Calculated properties

- ZnO, O interstitial, +1 charge state, S = 1/2, symmetry close to C1: r²SCAN on HSE06 geometries net spin on all the O atoms 0.93 electrons, net spin on all the Zn atoms 0.07 electrons
- alpha-quartz SiO2, Sc on the Si site, 0 charge state, S = 1/2, symmetry close to C1: HSE06 (remark: HSE06, which gave the structure, may spread the hole too far) net spin on all the O atoms 1.03 electrons, net spin on all the Sc atoms -0.02 electrons, net spin on all the Si atoms -0.01 electrons
- anatase TiO2 (space group I41/amd), vacancy of O next to a vacancy of Ti, charge -1, spin 1/2, about Cs symmetry: PBEsol on HSE06 geometries (remark: this charge is never the stable one) net spin on all the O atoms 1.07 electrons, net spin on all the Ti atoms -0.07 electrons
- rutile SnO2 (space group P42/mnm, tetragonal), Ti on the Sn site, q = +1, S = 1/2, approximately C_2v symmetry: r²SCAN on HSE06 geometries net spin on all the O atoms 1.05 electrons, net spin on all the Sn atoms -0.03 electrons, net spin on all the Ti atoms -0.02 electrons
- monoclinic ZrO2 (space group P21/c), Ti on Zr's site, charge +1, spin 1/2, about C1 symmetry: r²SCAN on HSE06 geometries (remark: a lower, rearranged state exists) net spin on all the O atoms 1.07 electrons, net spin on all the Ti atoms -0.03 electrons, net spin on all the Zr atoms -0.04 electrons